Compound; Space group; Case; Theory; Remark; Result
a bilayer of ZrSSe (S-Zr-Se from the bottom) on ZrSe2 in AbC AbC stacking; -; sites lettered from the bottom, anions in capitals, strained to a common lattice; DFT (LDA); "not checked against measurements; rough, as the gap is nearly or fully closed"; "valence band maximum relative to the vacuum above -5.653 eV; conduction band minimum relative to the vacuum above -5.540 eV"
gas-phase dissociative ionization e⁻ + LaCp2H → LaCpH⁺ + Cp + 2 e⁻; -; -; r2SCAN-D4//ωB97X-D3(BJ); not checked against measurements; thermochemical threshold energy at 0 K 9.13 eV
Ge on Si's site near the interface of SiO2 on Si0.75Ge0.25(110) strained to Si; -; 2.0 Å into the amorphous SiO2 from interface 1, at a site bonded to 4 O, Fermi level at the VBM of Si0.75Ge0.25, against Ge and Si; DFT-r2SCAN; "one site in one model; not checked against measurements"; formation energy (charge 0) 3.55 eV
4H-SiC; P63mc; Zn on Si's site, 4H polytype, hexagonal (h) Si site, neutral, 2 unpaired electrons; PBEsol (partly with r2SCAN force constants) + T-matrix; "not checked against measurements; leaves out scattering by the defect's spin or reorientation; rough, as its electronic state depends on the k-points; sensitive to a small gap between the defect's levels"; lowest resonant phonon-scattering frequency (sharp or broad, from the scattering phase shifts) 4.6 THz
antipolar o-Hf0.5Zr0.5O2 (210) film (Pbca, freestanding, 8 cation layers thick); -; hkl relative to a 10.0 Å × 5.2 Å × 5.1 Å cell, alternating Hf and Zr cation planes, each surface covered with 3 H2O per 73 Å² cell; r2SCAN+rVV10; not checked against measurements; "surface stress along the cell's 5.06 Å edge (positive if tensile) -1.24 N/m; surface stress perpendicular to the cell's 5.06 Å edge (positive if tensile) 0.54 N/m; magnitude of the shear surface stress along the cell's 5.06 Å edge 0.02 N/m"
Ni3Al; Pm-3m; P trapped at a vacancy of Ni, P next to 8 Ni and 4 Al; DFT-r2SCAN; run without spin, though r2SCAN would give the crystal moments; "vibrational energy ħω of P in the fixed host (lowest of three modes) 27 meV; vibrational energy ħω of P in the fixed host (middle of three modes) 32 meV; vibrational energy ħω of P in the fixed host (highest of three modes) 32 meV"
initially clean Al(110) with 4.4 Br atoms added per nm²; -; recoil ejection of AlBr from the surface, entire AlBr fragment knocked perpendicularly away from the surface, initially held by 7 Al–Al bonds with its Al atom 2.31 Å lower than the highest atom, lateral cell area 0.90 nm², 0 K; PBEsol on r2SCAN geometries; the same calculation in r2SCAN missed its lab check on differences between elements' cohesive energies; frozen-atom removal energy (to take neutral AlBr far away with every atom frozen) 2.58 eV
reaction Ti(CH3CH(CH3)O)3* → TiO(CH3CH(CH3)O)2* + CH3CHCH3* on N/Ti-terminated TiN(100); -; -; optB88-vdW//rev-vdW-DF2; this method puts whole depositions too far uphill; reaction energy (each species adsorbed separately) -0.71 eV
clean (101) face of TiO2 in the anatase structure; -; "surface Ti atom (bonded to 5 O, and to F of the adsorbate; 0.8 Å below the adsorbate-free surface's top heavy atom) beside intact adsorbed BF3, surface coverage 0.86 nm⁻²"; r2SCAN ΔSCF on r2SCAN+rVV10 geometries; "its lab check passed, but had no case like this; its calibration, in a metal, may not carry over; less sure for a transition metal in a compound"; core-level Ti 2p3/2 binding energy (from the vacuum level of the adsorbate-free surface, calibrated to one measured line) 463.64 eV
GeO2 on (001) germanium; -; "O atom (bonded to 2 Ge at 1.74 to 1.75 Å with an angle of 135°; 2.6 Å from the defect's centre; 2.8 Å into the amorphous GeO2 from the interface) at an O vacancy (charge 0; 2.6 Å into the amorphous GeO2 from the interface) in a stack"; PBEsol ΔSCF on HSE06 geometries; "atoms' shifts narrowly missed their lab check; one small model of the interface"; "core-level O 1s binding-energy shift (relative to the mean line inside the amorphous GeO2 without the defect) -0.18 eV; initial-state part of the O 1s shift (relative to the mean line inside the amorphous GeO2 without the defect) -0.06 eV; final-state (screening) part of the O 1s shift (relative to the mean line inside the amorphous GeO2 without the defect) -0.12 eV"
β-Ga2O3 (C2/m) with Ti on 1.67% of the Ga sites (6.3×10²⁰ cm⁻³); -; periodic array of neutral dopants, site beside 6 O, at the undoped r2SCAN lattice, no spin-orbit coupling; TASK on r2SCAN geometries; not checked against measurements; "mean energy of the second-lowest majority-spin Ti d level in the conduction band (above the valence band edge) 7.02 eV; bottom of the second-lowest majority-spin Ti d level in the conduction band (above the valence band edge) 6.68 eV; top of the second-lowest majority-spin Ti d level in the conduction band (above the valence band edge) 7.53 eV; filling of the second-lowest majority-spin Ti d level in the conduction band 0.0 %; share on Ti of the second-lowest majority-spin Ti d level in the conduction band 38 %"
alpha-Al2O3; R-3c; Hf on Al's site next to a vacancy of O, in its lowest form at each charge; DD-r2SCAN; not checked against measurements; "transition level above valence band (+1/0) 6.53 eV; pressure coefficient of the transition level's height above the valence band (+1/0) 7 meV/GPa; pressure coefficient of the transition level's depth below the conduction band (+1/0) 43 meV/GPa"
sandwich of non-crystalline SiO2 between molybdenum (110) slabs enriched in oxygen by 1.8 atoms per nm²; -; "Mo atom (bonded to 1 C at 1.96 Å, 1 O at 2.22 Å and 6 Mo at 2.58 to 3.31 Å; bonded to the added C; in the electrode's outer plane) at interstitial C (0.3 Å outside the electrode's outer plane) in a stack"; DFT-r2SCAN; "one small model of the interface; the stack has a lower, rebuilt form"; Bader charge of Mo (ground state) 0.55 e
HfF4 (amorphous); -; ligand transfer F* + HCOOH → HCOO* + HF, which hands HCOO to a top Hf atom (originally bonded to 6 F), simulation cell with a 1.39 nm² cross-section parallel to the surface; rev-vdW-DF2//r2SCAN+rVV10; "r2SCAN+rVV10 missed its lab check on barriers; a lower path may exist; one site of one small amorphous model"; "activation barrier (from the adsorbed state) 1.79 eV; transition-state energy (relative to the separated reactants) 0.41 eV; reverse barrier (from the adsorbed products) 0.83 eV"
Si-Si bond of Si(OH)F-Si on an edge of an H-terminated ten-atom silicon cluster (a (100) surface model), oxidized by H2O2 in the presence of HCl in water; -; 3 additional explicit water molecules, 1 M preassociated etchant, stepwise oxidation; LC-ωPBE-D3(BJ)/SMD//B3LYP-D4; this method missed its lab check; "Gibbs energy barrier at 25 °C (largest rise from the reactants or any minimum reached first) 86.7 kJ/mol; log10 of the Eyring rate per bond in s⁻¹ (25 °C, 1 mol/L of preassociated etchant) -2.4"
OH-terminated α-cristobalite SiO2(101) bearing 4.9 single Si–OH groups per square nanometer; -; "C atom (in C4H12NOSi; bonded to 3 H and N; one of 2 alike) of the adsorbed product of the step O-SiMe2(NMe2)* + N2O → O-SiMe(NMe2)(OMe)* + N2 (earlier: SiMe2(NMe2)2 binds at O-H and loses NMe2 as HNMe2), surface coverage 0.61 nm⁻²"; PBEsol ΔSCF on r2SCAN+rVV10 geometries; "not checked against measurements; the product may have lower forms"; core-level C 1s binding-energy shift (relative to C bonded to 3 H and N in gaseous SiMe2(NMe2)2) 0.30 eV
monoclinic ZrO2; -; Y–Nb defect pair (Y_Zr–Nb_Zr), charge -1, spin 1/2, about C1 symmetry, nucleus: O with 3 Zr at 2.12 to 2.29 Å and 1 Nb at 2.20 Å, 2.2 Å from the atom with the most spin; DD-PBE0 on HSE06 geometries; the sign means little, as η is near 1; quadrupole coupling eQVzz/h of ¹⁷O -1.13 MHz
CH3NC(CH3)O* dissociation to CH3CNCH3* + O* at the (111) surface of copper; -; -; rev-vdW-DF2; this method missed its lab check; activation barrier from the adsorbed reactant 1.81 eV
gaseous TaCl3(NMe2); -; name: trichloro(dimethylamido)tantalum; G0W0@ωB97X-D3(BJ)//ωB97X-D3(BJ); not checked against measurements; "binding energy of occupied level 1 (counted from the highest, with levels of like energy grouped) 6.8 eV; binding energy of occupied level 2 (counted from the highest, with levels of like energy grouped) 9.7 eV; binding energy of occupied level 3 (counted from the highest, with levels of like energy grouped) 11.5 eV; binding energy of occupied level 4 (counted from the highest, with levels of like energy grouped) 11.8 eV; binding energy of occupied level 5 (counted from the highest, with levels of like energy grouped) 12.0 eV; binding energy of occupied level 6 (counted from the highest, with levels of like energy grouped) 12.0 eV"
single Pd adatom at a close-packed step of fcc Co(100); -; -; transition-state theory on RPBE; the same calculation in r2SCAN+rVV10 missed its lab check on barriers; "rate per path of descending the step by a hop (25 °C) 0.0064 s⁻¹; rate per path of descending the step by a hop (100 °C) 5.4 s⁻¹; rate per path of descending the step by a hop (250 °C) 12000 s⁻¹; rate per path of descending the step by a hop (400 °C) 830000 s⁻¹"
single manganese adatom on iridium (111) subjected to 1.5% in-plane biaxial compression; -; -; transition-state theory on PBEsol with r2SCAN+rVV10's prefactor; not checked against measurements; "rate per path of hopping in the easiest direction (25 °C) 1.4e+09 s⁻¹; rate per path of hopping in the easiest direction (100 °C) 6.2e+09 s⁻¹; rate per path of hopping in the easiest direction (250 °C) 3.4e+10 s⁻¹; rate per path of hopping in the easiest direction (400 °C) 8.8e+10 s⁻¹"
amorphous In-Ga-O with In:Ga = 1:5; -; "O atom (neighbours Ga at 1.85 Å (which has 4 O), Ga at 1.91 Å (5 O), In at 2.10 Å (5 O); 3.71 Å from the defect) at an O vacancy holding one H (charge -1; as H on metal; the missing O was bonded to 1 In and 2 Ga; nearest metals Ga at 1.7 Å, In at 1.8 Å, Ga at 2.2 Å, Ga at 3.2 Å and Ga at 3.3 Å)"; LAK ΔSCF on r2SCAN geometries; "not checked against measurements; a learned potential made the glass; metals trap two of the electrons, and in HSE06 such forms are almost never as stable as charge +1; without the cell's charged background, about 0.2 eV higher per unit of positive charge"; core-level O 1s binding-energy shift (relative to its element's mean in the defect-free film) -0.20 eV
ordered GeSe0.75S0.25; P-1; Bi replacing Se, ordered-alloy cell, site 2i, Ge coordination number 3, mean interatomic distance to these Ge atoms 2.57 Å; DFT-HSE06; "spin-orbit coupling matters here, and is left out; may be too deep; a charge may not be stable; not checked against measurements"; "transition level above valence band (0/-1) 0.48 eV; transition level below conduction band (0/-1) 0.99 eV"
CdTe (F-43m) with I replacing 6.25% of the Te atoms (9.0×10²⁰ cm⁻³); -; neutral dopants in a periodic supercell, lattice constants fixed at the undoped r2SCAN+rVV10 values, without SOC; HSE06 on r2SCAN geometries; this method missed its lab check; "rise of the absorption edge (undoped host with as many electrons in rigid bands) 1.327 eV; optical effective mass (undoped host with as many electrons in rigid bands) 0.359 m_e; unscreened plasma energy (undoped host with as many electrons in rigid bands) 1.86 eV"